Computed values

## Ti2CN (space group R-3m)
linear response in PBEsol results
electron-phonon coupling constant: 0.43